First-principles data

r²SCAN gives a nickel-for-aluminum substitution (site 2 of 7) in tetragonal Al₁₁Hf₅ (P4mm, No. 99) (substituted fraction x = 1/22) a cell parameter a of 4.040 Å, a c-axis length of 16.80 Å, an average distance from the dopant site to its 12 nearest neighbors of 2.813 Å and a change in average atomic volume of -1.019 %.
PBEsol predicts that the (100) surface of ZrTa2N (P4/nmm) (6.6 Å film) has a surface formation energy of 2.79 J/m^2.
HSE06 predicts that the (101̄0) surface of trigonal Ti₂TaC₃ (P3̄m1, No. 164) (10.7 Å thin film) (remark: doubtful: it includes the strain energy of another functional's geometry) has a surface formation energy of 4.03 J/m^2.
HSE06 gives a 2D sheet of LaOAt a theoretical largest spacing between adjacent energy levels near the Fermi level of 4.393 eV and a theoretical energy separation between the highest filled and lowest empty states of 4.393 eV.